Within PET-OMAD-S (machine-learned potential), W2HfSi6 in No. 21 (remark: without LO-TO splitting) is found to have a top optical phonon of 412 cm⁻¹.

NaKSe in No. 216 was studied in MACE-MPA-0 (machine-learned potential) (remark: without LO-TO splitting), where its top optical phonon equals 147 cm⁻¹.

Within SevenNet-0 (machine-learned potential), Li2Cu4BiAsO8 in P4mm (remark: without LO-TO splitting) is found to have a top optical phonon of 503 cm⁻¹.

ZnAu3 in No. 221 was studied in PBE (remark: without LO-TO splitting), where its top optical phonon equals 138 cm⁻¹.